First-principles data

RPBE//r2SCAN+rVV10 gives the removal of one surface atom as H2O(g) on (0001) surface of α-Al2O3 with 5.1 HF per nm² adsorbed on the clean surface (1.37 nm² surface cell) (remark: not checked against measurements; a rebuilt layer, which a real surface needn't reach; an upper bound) a removal energy (at the easiest site found, with any ligands taken from the surface) of 1.62 eV.

rev-vdW-DF2//r2SCAN+rVV10 predicts that the removal of one surface atom as HfF4(g) on amorphous HfO2 after F-for-OH substitution at 3.3 nm⁻², from an initial OH coverage of 6.7 nm⁻² (1.20 nm² surface cell) (remark: not checked against measurements; a rebuilt layer, which a real surface needn't reach; an upper bound; one patch of a glass that a learned potential made) has a removal energy (at the easiest site found, with any ligands taken from the surface) of 4.45 eV.

rev-vdW-DF2//r2SCAN+rVV10 predicts that the removal of one surface atom as SO2(g) on single-layer MoS2 after substitution of 2 O for each of 5.7 S atoms per nm² (1.40 nm² surface cell) (remark: not checked against measurements; a rebuilt layer, which a real surface needn't reach; an upper bound) has a removal energy (at the easiest site found, with any ligands taken from the surface) of 1.29 eV.

RPBE//r2SCAN+rVV10 gives the removal of one surface atom as SiF(g) on Si0.5Ge0.5(100), with OH on each dimer's Si and H on its Ge, on alternate sides of the row, after replacing 0.8 OH per nm² by F (1.23 nm² surface cell) (remark: not checked against measurements; an upper bound; one random arrangement of the alloy) a removal energy (at the easiest site found, with any ligands taken from the surface) of 4.98 eV.

HSE06//r2SCAN+rVV10 predicts that the removal of one surface atom as SiCl3(g) on mono-H-terminated Si(100)-(2×1) (one H bonded to each dimer atom) following adsorption of 5.1 HCl per nm² (1.18 nm² surface cell) (remark: not checked against measurements; a rebuilt layer, which a real surface needn't reach; an upper bound) has a removal energy (at the easiest site found, with any ligands taken from the surface) of 2.73 eV.

RPBE//r2SCAN+rVV10 predicts that the removal of one surface atom as InBr3(g) on initially bare InP(110), after adsorbing 8.2 HBr per nm² (1.47 nm² cell) (remark: not checked against measurements; a rebuilt layer, which a real surface needn't reach; an upper bound) has a removal energy (at the easiest site found, with any ligands taken from the surface) of 1.34 eV.

r2SCAN+rVV10 predicts that the removal of one surface atom as CuO(g) on copper (110) surface, bare before adsorption, with 11.2 × 10¹⁴ O atoms/cm² adsorbed (0.72 nm² surface cell) (remark: not checked against measurements; a rebuilt layer, which a real surface needn't reach; an upper bound; r2SCAN+rVV10's magnetism here may be an artefact) has a removal energy (at the easiest site found, with any ligands taken from the surface) of 6.40 eV.

rev-vdW-DF2//r2SCAN+rVV10 predicts that the removal of one surface atom as ZnCl2(g) on initially bare wurtzite ZnO(10-10), after replacing 0.7 O per nm² by 2 Cl each (1.34 nm² cell) (remark: not checked against measurements; an upper bound) has a removal energy (at the easiest site found, with any ligands taken from the surface) of 3.16 eV.

rev-vdW-DF2//r2SCAN+rVV10 predicts that the removal of one surface atom as AlBr3(g) on aluminum (110) surface, bare before adsorption, with 8.9 × 10¹⁴ Br atoms/cm² adsorbed (0.90 nm² surface cell) (remark: not checked against measurements; a rebuilt layer, which a real surface needn't reach; an upper bound) has a removal energy (at the easiest site found, with any ligands taken from the surface) of 1.19 eV.

RPBE//r2SCAN+rVV10 predicts that the removal of one surface atom as GaF3(g) on restructured, fluorinated β-Ga2O3(010) surface bearing terminal and bridging fluorine, after uptake of 2.9 HF molecules per nm² (1.37 nm² surface cell) (remark: not checked against measurements; a rebuilt layer, which a real surface needn't reach; an upper bound) has a removal energy (at the easiest site found, with any ligands taken from the surface) of 1.43 eV.

RPBE//r2SCAN+rVV10 predicts that the removal of one surface atom as H2O(g) on hydroxylated (001) surface of anatase TiO2, carrying 4.7 terminal OH per nm², with 6.2 HCl per nm² adsorbed (1.28 nm² surface cell) (remark: not checked against measurements; an upper bound) has a removal energy (at the easiest site found, with any ligands taken from the surface) of -0.04 eV.

rev-vdW-DF2//r2SCAN+rVV10 predicts that the removal of one surface atom as NF3(g) on initially clean (100) surface of TiN after 2.8 N per nm² have each been replaced by 3 F (0.71 nm² surface cell) (remark: not checked against measurements; a rebuilt layer, which a real surface needn't reach; an upper bound) has a removal energy (at the easiest site found, with any ligands taken from the surface) of 17.45 eV.